InAl3N3As (space group Pm), Ge at the As position, 1-in-4 replacement by r2SCAN -> a-axis lattice constant 5.418 Å, cell parameter along the b axis 3.246 Å, unit-cell parameter c 6.385 Å, avg. dopant–NN distance (4 neighbors) 2.497 Å, relative change in volume per atom -0.178 %
Sr2MgBi2 (space group Cmc21), (110) surface, 9.4 Å film by r2SCAN -> IP 3.16 eV
LaVO4 (space group I41/a), neutral O interstitial, 48-atom cell, from the pure elements by r2SCAN -> E_form 1.45 eV
CsCrVCl6 (space group P312), neutral Cl monovacancy, simulation box of 27 atoms by WC -> net magnetic moment of the simulation cell (spin only) 19 Bohr magnetons, largest on-site spin moment 3.708 Bohr magnetons
Cd6ZnSTe6 (space group P1), Ga at the Cd position (site 3 of 6), 1-in-12 replacement by PBEsol -> calculated maximum bandgap in the neighbourhood of the Fermi energy 0.453 eV, calculated highest occupied to lowest unoccupied eigenvalue gap 0.000 eV
CaY3 (space group P6_3/mmc), (0001) slab, 11.4 Å slab by LDA -> density of states within about 0.2 eV of the Fermi energy 2.515 states/eV per atom
LiIrF6 (space group R-3), neutral Li-on-Ir antisite, vs. pure elements, 32 atoms/cell by PBEsol -> E_form 5.12 eV
Li4Pt3Si (space group R32), Al at the Si position, 1-in-4 replacement by r2SCAN -> a-axis lattice constant 6.936 Å, unit-cell parameter c 16.36 Å, avg. dopant–NN distance (10 neighbors) 2.597 Å, relative change in volume per atom 0.635 %